In₂Ga₃N₃As₂(010) (Cm), 5.4 Å slab
functional: r2SCAN+D3(BJ)-ATM
surface energy: 0.92 J/m²

RhNiCu₂ (R3̄m)
functional: r2SCAN
volume: 12.0 Å³ per atom

In₂TeMoO₈(100) (Cmmm), 10.1 Å slab
functional: PBEsol
calculated band gap: 0.00 eV

Ba₂In₂O₅ (C2/c), Ge-on-In substitution (GeIn), 1-in-8 replacement
functional: r2SCAN
remark: doubtful: the result may have an error that comes from the set-up or the analysis
mean distance from the doped site to its 5 nearest neighbours: 2.018 Å

HfZr₂Ti₂N₅ (Immm)
functional: PBEsol
lowest optical phonon at the zone centre (negative if imaginary): 129.5 cm⁻¹

Ti₃Ni₃GeSi₂ (P6̄2m)
functional: MACE-MPA-0 (machine-learned potential)
volume: 13.5 Å³ per atom

sphalerite (ZnS), Co-on-Zn substitution (CoZn), with 25% cobalt
functional: vdW-DF-C09
calculated gap between filled and empty levels: 0.230 eV

Na₂FeBr₄ (Cmmm)
functional: HSE06
lattice constant a: 8.657 Å

VIr₃ (Pm3̄m), In-on-vanadium substitution (In_V), 1-in-8 replacement
functional: HSE06
substitution energy: 1.83 eV

Ca₂HFBr₂ (P4̄m2)
functional: r2SCAN+D3(BJ)
bulk modulus: 30 GPa

ZrVSe4 (P2/m), sheet, 1 layer
functional: HSE06+D3(BJ)
work function: 6.12 eV

HfCoSi(010) (Pnma), 3.8 Å slab
functional: vdW-DF2
density of states within about 0.2 eV of the Fermi level: 1.048 states/eV per atom

SrTaNO₂ (Ima2)
functional: HSE06
onset of strong absorption (10 per μm): 3.087 eV
reflectance at 589 nm: 19.77 %
refractive index at 589 nm: 2.555
extinction coefficient at 589 nm: 0.315
refractive index at 193 nm: 2.303
extinction coefficient at 193 nm: 0.896

tetragonal TlS (I4/mcm), (100) surface, 11.5 Å film
functional: r2SCAN
ionization energy: 5.90 eV

MgZr₃ (P4/mmm)
functional: r2SCAN
lattice constant a: 3.156 Å
lattice constant c: 9.279 Å

MgZnSe₂ (P3m1), Sb-on-Se substitution (SbSe) (next to 1 Mg and 3 Zn), 1-in-18 replacement
functional: PBEsol
remark: doubtful: the moment doesn't fit the electron count, so bands are partly filled on this k-mesh
calculated widest gap near the Fermi level: 1.105 eV
calculated gap between filled and empty levels: 0.000 eV